Computed values

Q: What does HSE06 on r2SCAN geometries give for an O vacancy (charge +1; the missing O was bonded to 1 In and 3 Zn; nearest metals In at 1.9 Å, Zn at 2.3 Å, Zn at 2.3 Å, Zn at 2.5 Å and Ga at 3.8 Å) in amorphous InGaZnO4 of low density (5.24 g/cm³) (remark: not checked against measurements; a learned potential made the glass; this form is never the stable one in HSE06)?
A: The standard deviation of the full EPR spectrum due to In, Ga and H hyperfine splittings is 349.6 mT, the rms EPR linewidth ΔB_rms (whole pattern, In, Ga and H hyperfine structure, top-contributing nucleus left out) is 7.6 mT and the participation ratio P of the spin distribution (~170-atom cell, whole cell = 1) is 0.036.